Simulation summary

With RPBE, we obtain for the (111) surface of Pd [Fm-3m] (17.9 Å film) a DOS near EF (about ±0.2 eV) of 2.196 states/eV per atom.
With LDA (VWN), we obtain for Cu3Sn(0001) surface [P63/mmc] (thickness t = 6.5 Å) a DOS near EF (about ±0.2 eV) of 0.411 states/eV per atom.